Computed values

According to r2SCAN+rVV10, free-standing Al2O3(001) (θ parent phase, C2/m, thickness of 6 cation layers) (indexed on a 11.8 × 2.9 × 5.6 Å cell, 2×1 cell, with 1 × (O replaced by 2 Cl) on each face per 34 Å² cell) (remark: not checked against measurements) has a surface stress along the cell's 5.81 Å edge (positive if tensile) of 0.41 N/m, a surface stress perpendicular to the cell's 5.81 Å edge (positive if tensile) of 1.97 N/m and a magnitude of the shear surface stress along the cell's 5.81 Å edge of 1.87 N/m.